formula, space group, system, method, remark, result, lab value
CaSn2O5, "Cmcm, no. 63", "neutral tin vacancy, 48-atom host supercell", hybrid DFT (HSE06), -, average outward movement of the atoms coordinating the defect site -0.085 angstrom; largest atomic shift in the host crystal 1.449 angstrom, -
Ni2Si3, "P63/mmc, no. 194", "aluminum on the nickel site, on 1 of 12 sublattice sites", r2SCAN+rVV10, -, density of states N(E) averaged over approximately EF ± 0.4 eV 0.258 states/eV per atom, -
K2SrZn2S4, C2/m, "Sb substituting for S (3-fold site), 1 in 24", r2SCAN+D3(BJ), doubtful: it includes the strain energy of another functional's geometry, ΔE_sub 3.03 eV, -
NbSiC2, Pmn21, -, r2SCAN+rVV10, -, density of states N(E) averaged over approximately EF ± 0.4 eV 0.413 states/eV per atom, -
Cu2BSe3, "Cmc21, no. 36", "(1 0 0)-oriented surface, 5.5 Å thick", DFT (PBEsol), -, density of states N(E) averaged over approximately EF ± 0.2 eV 0.677 states/eV per atom, -
RhAgP2O8, "P-1, no. 2", "neutral phosphorus self-interstitial, 36-atom supercell, elemental reference states", DFT (r2SCAN), -, energy of formation -2.24 eV, -
W2Ir9Pt, "P4/mmm, no. 123", "neutral antisite tungsten on the iridium sublattice (site 3 of 4), 48-atom host supercell", DFT (r2SCAN), -, density of states N(E) averaged over approximately EF ± 0.4 eV 0.641 states/eV per atom, -
MgCdZn2Te4, "P3m1, no. 156", "bismuth on the tellurium site (next to 4 Zn), on 1 of 16 sublattice sites", r2SCAN+D4, -, ΔE_sub 2.09 eV, -
TiAl2, "C2/m, no. 12", "lead on the titanium site, on 1 of 18 sublattice sites", hybrid DFT (HSE06), -, density of states N(E) averaged over approximately EF ± 0.4 eV 0.356 states/eV per atom, -
HCrO2, "Pc, no. 7", "manganese on the chromium site, on 1 of 12 sublattice sites", hybrid DFT (HSE06), doubtful, theoretical largest eigenvalue gap in the neighborhood of the Fermi level 2.596 eV, "HCrO2 (phase not stated): optical gap 3.0 eV (n-type inner layer of passive film on Cr, pH 8.5 buffer, photocurrent spectroscopy)"
Au, "C2/m, no. 12", "(1 1 0)-oriented surface, 9.9 Å thick", DFT (LDA), -, density of states N(E) averaged over approximately EF ± 0.4 eV 0.273 states/eV per atom, -
Zn7Al, "Fm-3m, no. 225", "germanium on the aluminum site, on 1 of 4 sublattice sites", DFT (PBEsol), -, ΔE_sub 0.37 eV, -